Q: What does r²SCAN give for TiNi2Ge (P63/mmc)?
A: The Fermi-level DOS projected onto Ni 3d orbitals (per eV per Ni atom) is 0.74, the Fermi-level DOS projected onto Ti 3d orbitals (per eV per Ti atom) is 1.20, the Fermi-level DOS projected onto Ge 4s orbitals (per eV per Ge atom) is 0.012 and the Fermi-level DOS projected onto Ge 4p orbitals (per eV per Ge atom) is 0.41.

Task: estimate the r²SCAN+U result for NiMg6O8 (Fm-3m).
Answer: average electron effective mass 1.10 m_0

Q: What does r²SCAN shifted to the HSE06 gap give for Cs2PtC4N4Br2 (C2/c)?
A: The real part of the refractive index at 589 nm with the electric field 6° off the a axis is 1.74, the 589 nm index of refraction with vibration direction nearly normal to (001) is 1.82 and the index of refraction for b-polarized light (589 nm) is 1.90.

Q: What does r²SCAN give for TcNb2Ta2 (I4/mmm)?
A: The ΔEf is -0.3 eV atom⁻¹.

Task: estimate the r²SCAN+rVV10 result for Bi4Zn2Sr3 (C2/m).
Answer: plasma frequency 1.99 eV, square root of the mean-square Fermi velocity 5.23 ×10⁵ m/s, figure of merit ρ0λ 68.1 ×10⁻¹⁶ Ω m², minimum plasma frequency 0.95 eV, maximum plasma energy ħω_p 2.57 eV and electrical resistivity times electron mean free path (ρ·λ) for transport along the best axis 45.9 ×10⁻¹⁶ Ω m²

Task: estimate the r²SCAN result for Sn6Rh7Sc4 (Im-3m).
Answer: interband contribution to ε2 at 0.5 eV 26, interband contribution to ε2 at 0.75 eV 17, interband contribution to ε2 at 1 eV 22, interband contribution to ε2 at 1.25 eV 27, interband contribution to ε2 at 1.5 eV 32 and interband contribution to ε2 at 2 eV 24

Q: What does r²SCAN+rVV10 give for Bi6AuRh (C2/m)?
A: The N(EF) is 0.53 per eV per atom.

Task: estimate the r²SCAN result for MnCr2V3 (P4/mmm).
Answer: Curie temperature TC 1700 K, TMF 2480 K, Curie–Weiss temperature -4830 K and width of the magnon spectrum 821 meV

Task: estimate the r²SCAN result for La2Mg16Sn (R3m).
Answer: N(EF) 0.31 per eV per atom

Q: What does r²SCAN+U+rVV10 give for MnCaCl4 (P2/m)?
A: The convex hull distance ΔE_hull is 33 meV/atom and the crystallographic density Dx is 2.61 g/cm3.

Q: What does r²SCAN give for Al2ZnCu4Fe (P4/mmm)?
A: The Vzz at the Zn nucleus is 0.97 ×10²¹ V/m², the η of the EFG at Zn is 0.00, the modulus of the zinc nuclear quadrupole coupling e²Qq/h is 2.86 MHz and the position of the highest-frequency peak in the zinc NQR spectrum is 0.859 MHz.

Q: What does r²SCAN+rVV10 give for AuAgTe2 (C2/m)?
A: The real part ε1 of the complex permittivity for 633 nm light is -4.9 and the ε″(633 nm) is 13.

Task: estimate the r²SCAN+rVV10 result for Au2GeTe3 (Cmc21).
Answer: N(EF) 0.045 per eV per atom

Q: What does r²SCAN+rVV10 give for the 57Fe Mössbauer spectrum of NaFe3Cl12 (R3c)?
A: The δIS (Fe, rel. to α-Fe) is 0.20 mm/s, the quadrupole splitting (QS) at the Fe site is 0.36 mm/s, the Vzz at the Fe nucleus is 1.92 ×10²¹ V/m², the η of the EFG at Fe is 0.88 and the spin magnetization integrated over the Fe atomic sphere is 3.54 μ_B.

Task: estimate the r²SCAN result for Pt6PdSr3B2 (R-3m).
Answer: interband contribution to ε2 at 0.5 eV 47, interband contribution to ε2 at 0.75 eV 41, interband contribution to ε2 at 1 eV 42, interband contribution to ε2 at 1.25 eV 40, interband contribution to ε2 at 1.5 eV 32 and interband contribution to ε2 at 2 eV 15

Task: estimate the HSE06 result for DyMnO3 (P63cm) (remark: 4f moments left out).
Answer: maximum absolute site-projected moment within Mn spheres 3.26 μ_B